DFT results

According to ωB97X-D3(BJ), gaseous POBr2 (name: dibromooxophosphorus) has a vibrational zero-point energy of 0.172 eV.